DD-PBE0 on HSE06 geometries gives interstitial H next to interstitial H in HfO2 in Pca21 (charge +1, spin 1/2, about C1 symmetry, nucleus: O with 4 Hf at 2.11 to 2.29 Å, 2.66 Å from the atom with the most spin) (remark: this charge is never the stable one; the electron may be partly the host's own) an isotropic hyperfine interaction with the oxygen-17 nucleus of -18.3 MHz, an anisotropic ¹⁷O hyperfine coupling constant b (A∥ = a + 2b) of -8.44 MHz, a ¹⁷O NQCC of 1.04 MHz and a Voronoi spin population of the atom of 0.072 electrons.

optB88-vdW//rev-vdW-DF2 gives conversion of the ring species cyclo[C(CHCH<sub>2</sub>)CHCHCHCH]* to cyclo[C(CHCH)CHCHCHCH]* with release of H* onto Ru(10-11) (remark: not checked against measurements) a reaction energy relative to isolated adsorbed species, without coadsorbate interactions of -0.18 eV.

r2SCAN-D4/SMD//B3LYP-D4 predicts that the aqueous-phase scission of the Si-O linkage by H<sub>3</sub>PO<sub>4</sub> in the Si(CH<sub>3</sub>)<sub>3</sub>-OSiH<sub>3</sub> cluster representing a low-κ SiCOH dielectric (3 further explicit waters, etchant at 1 mol/L, direct path with no adduct) (remark: this method missed its lab check) has a Δ‡G at 25 °C (greatest increase from the reactants or any preceding local minimum) of 103.8 kJ/mol and a log10 of the per-bond transition state theory rate in s⁻¹ at 25 °C in 1 M etchant of -5.4.

rev-vdW-DF2 gives the BCl<sub>3</sub> + bare TiN(111) (Ti-terminated) system (coverage 1.08 per nm², intact) (remark: the same calculation in r2SCAN+rVV10 missed its lab check; at best metastable, as a reacted form is lower in r2SCAN+rVV10) a binding energy to the surface (negative if bound) of -2.93 eV.